DFT results

Q: What does r2SCAN+U give for Ba4Mn3NdO12 (space group R-3m)?
A: The total magnetization excluding 4f moments is 8.31 μB per formula unit, the magnetisation excluding the 4f contribution is 0.34 T and the Fermi-level spin polarization in percent (4f moments excluded) is 74.

Task: estimate the r2SCAN meta-GGA result for O12Pr5Ru2 (space group C2/m).
Answer: total magnetization excluding 4f moments 0.00 μB per formula unit

Q: What does r2SCAN+rVV10 give for AgCl12Pm7 (space group R-3)?
A: The total magnetization excluding 4f moments is 2.71 μB per formula unit, the magnetisation excluding the 4f contribution is 0.057 T and the Fermi-level spin polarization in percent (4f moments excluded) is -49.

Q: What does r2SCAN meta-GGA give for BaNdMn2O5 (space group P4/mmm)?
A: The total magnetization excluding 4f moments is 0.00 μB per formula unit.